Computed values

| crystal | space group | case | functional | result | measured |
|---|---|---|---|---|---|
| wurtzite-stannite Cu2HgGeS4 | Pmn2_1 | - | r²SCAN | ΔEf -0.4 eV atom⁻¹ | - |
| orthorhombic perovskite CaTiO3 | - | - | derived from perturbation theory for the dielectric response (r²SCAN) | largest principal refractive index 2.38; max. principal BEC of Ti 7.00 e | - |
| MgBeSn2P4 | I-4 | temperature: 300, mass of: Mg, mass: 112.4 | Boltzmann equation in r²SCAN, with Mg's mass set to 112.4 | relative coherence contribution to the lattice thermal conductivity at 300 K (BTE, r2SCAN, one element's mass changed) 0.26 %; relative weight of four-phonon processes in the scattering of heat-conducting phonons at 300 K after changing the mass of one atomic species (r2SCAN Boltzmann transport) 7.0 %; phonon MFP at 50% κL accumulation at 300 K from the r2SCAN BTE with the atomic mass of one element modified 333.8 nm; lattice thermal conductivity along the a axis at 300 K from the Boltzmann transport equation in r2SCAN with the atomic mass of one element changed 20.86 W/(m K); r2SCAN lattice thermal conductivity κ_lat in the b direction at 300 K from the Boltzmann transport equation with one element's mass altered 20.86 W/(m K); phonon thermal conductivity in the c direction at 300 K from the BTE with r2SCAN force constants and one element assigned a different mass 18.65 W/(m K) | - |
| Sc2AsS | R-3m | - | anisotropic Eliashberg theory in r²SCAN | anisotropic Eliashberg Tc (r2SCAN, with any spin-orbit correction) 0.0 K | - |
| orthorhombic SrRuO3(210) surface | - | - | r²SCAN | vacuum work function 4.2 eV | SrRuO3 (Pnma): work function 5.3 eV (approximate value) |
| La5GaTe4 | I4/m | - | r²SCAN+rVV10 | photon-energy span of the hyperbolic band 0.00 eV; chroma C* 12; CIE L* 60; a* value 4; yellowness (b*) 11; smallest principal value of ħω_p 2.82 eV | - |
| Ba3In2O5F2 | I4/mmm | - | HSE06 | computed lowest direct bandgap 4.31 eV; density 6.29 g cm⁻³; formation energy with respect to competing phases 16 meV per atom | - |
| Rb5GdMo4O16 | P2/m | - | Boltzmann equation in r²SCAN+U | wave-like tunneling fraction of the lattice thermal conductivity at 300 K from the Boltzmann transport equation with r2SCAN+U 49.23 %; mean phonon Γ/ω at 300 K (r2SCAN+U BTE) 7.95 % | - |